{"compound": "3C-SiC", "space_group": "#216", "system": "V_Si center, μ_tot(q = 0) = 2 μB, μ_tot(q = -1) = 3 μB, q = 0 in a metastable atomic configuration", "method": "HSE06 hybrid DFT", "remark": "may be a broken-symmetry spin state; such barriers missed their lab check, and real ones can be far lower", "E_b,n (classical, CC diagram, q = 0 before capture) [eV]": 0.50, "Marcus barrier height for electron trapping at the defect with charge 0 [eV]": 0.49, "classical barrier to hole trapping by the defect in charge state -1, from configuration-coordinate curves [eV]": 1.39, "hole capture barrier from Marcus theory (initial charge state -1) [eV]": 1.31}